reduced-density amorphous InGaZnO4 (ρ = 5.24 g cm⁻³), O atom (bonded to 2 Ga and 1 Zn at 1.82 to 1.96 Å), melt-quench model no. 4, without defects by r2SCAN with semicore states (remark: such values missed their lab check; a learned potential made the glass) -> nuclear quadrupole coupling constant C_Q of ¹⁷O 4.27 MHz